Within r2SCAN+rVV10, the reaction O-H* + SiMe3(OMe) → O-SiMe3* + MeOH (first ligand exchange) on OH-terminated α-Al2O3(0001) with a bridging-OH coverage of 15.3 per nm² (1.37 nm² surface cell) is found to have a new Si-O bond length in the product of 1.71 Å.
Within r2SCAN+rVV10, the reaction O-H* + SiMe3(NMe2) + NH3 → O-SiMe3* + HNMe2 + NH3 (first ligand exchange) on α-cristobalite SiO2(101) surface with a single-silanol density of 4.9 nm⁻² (1.63 nm² surface cell) is found to have a new Si-O bond length in the product of 1.66 Å.
Within r2SCAN+rVV10, the etch step (*N)2(*NH)SiF + H2O(g) → (*N)2SiF(OH)···*NH2 (H2O adding across the Si-N back bond (to *NH); biaxially strained by -2%) on β-Si3N4(0001) (NH2: 6.0 nm⁻², NH: 6.0 nm⁻²) (1.44 nm² surface cell) is found to have a newly formed Si–O bond distance in the product state of 1.73 Å and a newly formed N–H bond distance in the product state of 1.03 Å.
Within r2SCAN+rVV10, the etch step (*Ge)(*GeH)(*Si)Si(OH) + H2O(g) + H2O(g) → (*Ge)(*Si)Si(OH)2 + *GeH2 + H2O(g) (H2O breaking the Si-Ge dimer bond, with a second H2O as the proton's relay) on Si0.5Ge0.5(100) surface with OH on the Si atom and H on the Ge atom of every dimer, on alternating sides of the dimer row (initial coordination shell of Si: O at 1.66 Å, Si at 2.36 Å, two Ge at 2.40 and 2.46 Å, rupture of the 2.46 Å bond, supercell area 1.22 nm²) (remark: one random arrangement of the alloy) is found to have a newly formed Si–O bond distance in the product state of 1.64 Å and a newly formed Ge–H bond distance in the product state of 1.55 Å.